Simulation summary

r2SCAN with HSE06 band edges predicts that interstitial Cr in Si2ON2 in Cmc21 has an E(+/2+) - E_VBM of 2.14 eV, an E_CBM - E(+/2+) of 4.47 eV, an E(-/+) - E_VBM of 5.12 eV, an E_CBM - E(-/+) of 1.49 eV, an E(2-/-) - E_VBM of 5.88 eV and an E_CBM - E(2-/-) of 0.73 eV.